First-principles data

We ran DFT-r2SCAN on ZrTaAu8 intermetallic (space group Cmmm) and found that its mass density is 17.09 g/cc, its mean nearest-neighbor separation is 2.886 Å, its a is 4.274 Å, its b-axis length is 19.66 Å, its unit-cell parameter c is 4.273 Å and its Ta–neighbour distance averaged over the 12 closest atoms is 2.932 Å. We ran DFT-r2SCAN on V3NiIr2 intermetallic (space group C2/m) and found that its mass density is 12.63 g/cc, its mean nearest-neighbor separation is 2.574 Å, its a is 8.263 Å, its b-axis length is 3.781 Å, its unit-cell parameter c is 5.251 Å and its lattice angle β of the conventional cell is 107.3 °.